rev-vdW-DF2 gives Hf(NH)Br2/HfN(100) with mixed Hf/N termination a net charge of the adsorbed species by Bader analysis of -0.65 e, a work function shift on adsorption at 1 adsorbate per 1.03 nm² of 0.32 eV and a top harmonic vibrational frequency of the adsorbed species of 3421 cm⁻¹. rev-vdW-DF2 predicts that adsorbed CCHCHCHCCHC on Ru(10-11) has a net charge of the adsorbed species by Bader analysis of -1.45 e, a work function shift on adsorption at 1 adsorbate per 0.93 nm² of -0.74 eV and a top harmonic vibrational frequency of the adsorbed species of 3058 cm⁻¹. rev-vdW-DF2 gives HCOO adsorbed on CH3C-precovered Rh(111) with 4.0 CH3C per nm² (1.01 nm² cell) a net charge of the adsorbed species by Bader analysis of -0.58 e, an adsorbate-induced work function change of -0.08 eV and a top harmonic vibrational frequency of the adsorbed species of 2901 cm⁻¹. rev-vdW-DF2 predicts that CH3C(CH)NCCHN adsorbed on Al/Co-terminated CoAl(110) has a net charge of the adsorbed species by Bader analysis of -2.79 e, a work function shift on adsorption at 1 adsorbate per 0.91 nm² of -0.77 eV and a top harmonic vibrational frequency of the adsorbed species of 3033 cm⁻¹. rev-vdW-DF2 gives Ni(tmeda)(C2H4)Cl adsorbed on Al/Ni-terminated NiAl(110) (tmeda: tetramethylethylenediamine) (remark: a bond is so stretched that an adsorbate may be little more than its pieces; some starts fell apart, so it may be short-lived) a net charge of the adsorbed species by Bader analysis of -0.97 e, a work function shift on adsorption at 1 adsorbate per 1.64 nm² of -1.13 eV and a top harmonic vibrational frequency of the adsorbed species of 3109 cm⁻¹. r2SCAN+rVV10 gives CrCp2 adsorbed on α-cristobalite SiO2(101) with 4.9 single silanols per nm² (coverage 0.61 per nm², intact) a net charge of the adsorbed species by Bader partitioning of 0.06 e, a change in vacuum level on adsorption of -0.37 eV and an absolute Hirshfeld spin moment of the adsorbate of 1.97 μB. rev-vdW-DF2 gives adsorbed HI on Mo(110) with preadsorbed I at 6.2 atoms/nm² (1.12 nm² cell) a net charge of the adsorbed species by Bader analysis of -0.12 e, an adsorbate-induced work function change of -0.13 eV and a top harmonic vibrational frequency of the adsorbed species of 1319 cm⁻¹. r2SCAN+rVV10 predicts that Al(OiPr)3 adsorbed on hydroxylated α-Al2O3(0001), with 15.3 bridging OH per nm² (coverage 0.73 per nm², intact) has a net charge of the adsorbed species by Bader partitioning of 0.05 e and a change in vacuum level on adsorption of 0.14 eV. r2SCAN+rVV10 predicts that H2 adsorbed on amorphous Si3N4 with 4.3 NH2 and 4.3 NH per nm² (coverage 0.86 per nm², intact) (remark: one small patch, and a learned potential made the glass; the surface is metastable, as it has a lower form) has a net charge of the adsorbed species by Bader partitioning of -0.01 e and a change in vacuum level on adsorption of 0.06 eV. r2SCAN+rVV10 gives Ru(EtCp)2 adsorbed on hydroxylated wurtzite ZnO(10-10), with 3.0 terminal OH, 3.0 bridging OH and 3.0 H2O per nm² (coverage 0.75 per nm², intact) a net charge of the adsorbed species by Bader partitioning of 0.03 e and a change in vacuum level on adsorption of -0.17 eV. rev-vdW-DF2 predicts that Ru(tmm)(CO)3 adsorbed on Al-terminated RuAl(100) precovered with 1.9 tmm per nm² (1.61 nm² cell, tmm: trimethylenemethane) has a net charge of the adsorbed species by Bader analysis of -1.69 e, an adsorbate-induced work function change of 0.34 eV and a top harmonic vibrational frequency of the adsorbed species of 3128 cm⁻¹. rev-vdW-DF2 predicts that B2/IrAl(110) with mixed Al/Ir termination has a net charge of the adsorbed species by Bader analysis of -0.91 e, a work function shift on adsorption at 1 adsorbate per 1.02 nm² of -0.09 eV and a top harmonic vibrational frequency of the adsorbed species of 844 cm⁻¹. rev-vdW-DF2 gives SiClF adsorbed on Ru/Si-terminated CsCl-type RuSi(110) a net charge of the adsorbed species by Bader analysis of 0.15 e, a work function shift on adsorption at 1 adsorbate per 0.97 nm² of 0.45 eV and a top harmonic vibrational frequency of the adsorbed species of 811 cm⁻¹. r2SCAN+rVV10 gives SiMe3Cl adsorbed on a free monolayer of WSe2 (coverage 0.66 per nm², intact) a net charge of the adsorbed species by Bader partitioning of -0.01 e and a change in vacuum level on adsorption of -0.27 eV. r2SCAN+rVV10 gives SiMe3(NHSiMe3) adsorbed on Si(100)-(2×1), with one Cl on each dimer atom (coverage 0.85 per nm², intact) a net charge of the adsorbed species by Bader partitioning of 0.02 e and a change in vacuum level on adsorption of 0.05 eV. rev-vdW-DF2 gives SiFI adsorbed on Si-terminated MnP-type RhSi(011) (axes b < a < c) a net charge of the adsorbed species by Bader analysis of 0.35 e, a work function shift on adsorption at 1 adsorbate per 1.58 nm² of -0.01 eV and a top harmonic vibrational frequency of the adsorbed species of 824 cm⁻¹. rev-vdW-DF2 gives cyclo-C(CCH2)CCHCHCH/NiSi(111) (Ni/Si termination) a net charge of the adsorbed species by Bader analysis of -2.86 e, a work function shift on adsorption at 1 adsorbate per 1.16 nm² of -0.68 eV and a top harmonic vibrational frequency of the adsorbed species of 3130 cm⁻¹. r2SCAN+rVV10 predicts that SiH2(NHtBu)2 adsorbed on 4H-SiC(0001), with one OH on each top Si atom (coverage 0.56 per nm², intact) (remark: an idealized termination) has a net charge of the adsorbed species by Bader partitioning of 0.03 e and a change in vacuum level on adsorption of -0.05 eV. rev-vdW-DF2 gives Ti(CH3CH(CH3)O)3 adsorbed on N/Ti-terminated TiN(100) a net charge of the adsorbed species by Bader analysis of -0.05 e, a work function shift on adsorption at 1 adsorbate per 1.34 nm² of -0.52 eV and a top harmonic vibrational frequency of the adsorbed species of 3018 cm⁻¹. r2SCAN+rVV10 gives AlMe2Cl adsorbed on bare Cu(111) (coverage 1.14 per nm², intact) a net charge of the adsorbed species by Bader partitioning of 0.05 e and a work function shift upon adsorption of -0.08 eV. r2SCAN+rVV10 gives MeOH adsorbed on bare CoSi2(111), ending in a Si-Co-Si trilayer (coverage 0.91 per nm², intact) a net charge of the adsorbed species by Bader partitioning of -0.05 e and a work function shift upon adsorption of -1.07 eV. rev-vdW-DF2 gives the SiHOC(CF3)(CHC(CF3)(O)) surface species on Ir(211) a net charge of the adsorbed species by Bader analysis of -0.19 e, a work function shift on adsorption at 1 adsorbate per 1.82 nm² of 0.24 eV and a top harmonic vibrational frequency of the adsorbed species of 3040 cm⁻¹. rev-vdW-DF2 gives CNH/Ti5Si3(0001) with mixed Si/Ti termination (remark: the program warned about an electronic state) a net charge of the adsorbed species by Bader analysis of -1.41 e, a work function shift on adsorption at 1 adsorbate per 1.44 nm² of -0.17 eV and a top harmonic vibrational frequency of the adsorbed species of 3347 cm⁻¹. rev-vdW-DF2 predicts that adsorbed SiHCl on Si-terminated NbSi2(10-12) has a net charge of the adsorbed species by Bader analysis of -0.38 e, a work function shift on adsorption at 1 adsorbate per 1.53 nm² of 0.01 eV and a top harmonic vibrational frequency of the adsorbed species of 1454 cm⁻¹.